First-principles data

pristine Mo(110) compared to a-HfO2 with a surface OH density of 6.7 per nm², initial uptake of MoCl5 after the inhibitor butanal (100 Pa; a full layer wherever it stays), 10 Pa precursor partial pressure / transition-state theory on r²SCAN+rVV10 (no better than guessing on published processes) (remark: this method missed its lab check on sticking probabilities; first steps on ideal surfaces, not a film's selectivity; one patch of a glass that a learned potential made; this approach missed its lab check on selectivity; uptake on HfO2 is rough; uptake on Mo(110) is rough) / log10 of the relative uptake rate on Mo(110) versus HfO2 at 250 °C: -0.6